Calculated properties

We ran r2SCAN with HSE06 band edges on Nb on Mg's site in MgZnO2 (space group Pmc21) (an ordered alloy) (remark: an unsure finite-size correction; such peaks were too low in GaN) and found that its PL peak position for radiative hole capture by the +2 charge state is 1.38 eV.
We ran r2SCAN with HSE06 band edges + a polaron self-interaction correction on Bi on the Mg site (BiMg) in cubic ordered Mg₀.₁₂₅Zn₀.₈₇₅Se (space group F4̄3m) (ordered alloy) (remark: such peaks were too low in GaN) and found that its PL peak position for radiative hole capture by the 0 charge state is 1.46 eV.
When Ir on the Mo site (IrMo) in 3R-MoS₂ is calculated with r2SCAN+rVV10 with HSE06 band edges (remark: such peaks were too low in GaN), the PL peak position for radiative hole capture by the -1 charge state is 0.66 eV.
When Ni on the Nb site (NiNb) in zeta-Nb₂O₅ is calculated with r2SCAN with HSE06 band edges (remark: a charge may not be stable; such peaks were too low in GaN; this method missed its lab check on levels), the Eem (radiative e⁻ capture, initial charge -2) is 1.10 eV.
We ran r2SCAN with HSE06 band edges on Ag on Be's site in wurtzite BeO (space group P63mc) (remark: such peaks were too low in GaN; this method missed its lab check on levels) and found that its Eem (radiative e⁻ capture, initial charge 0) is 5.33 eV.
When Zn on the Hf site (ZnHf) in ordered Hf₀.₅Zr₀.₅O₂ (space group P2₁) (ordered alloy) is calculated with r2SCAN with HSE06 band edges (remark: such peaks were too low in GaN), the Eem (radiative e⁻ capture, initial charge +2) is 1.33 eV.
We ran r2SCAN with HSE06 band edges on Ta on Al's site in luzonite Ga3AlAs4 (space group P-43m) (an ordered alloy) (remark: such peaks were too low in GaN) and found that its Eem (radiative e⁻ capture, initial charge +1) is 0.92 eV.
We ran r2SCAN with HSE06 band edges on Ir on the Sc site (IrSc) in cubic Sc₂O₃ (space group Ia3̄) (at the 8a Wyckoff position with 6 O nearest neighbours, average distance 2.12 Å) (remark: such peaks were too low in GaN) and found that its Eem (radiative e⁻ capture, initial charge +1) is 2.57 eV.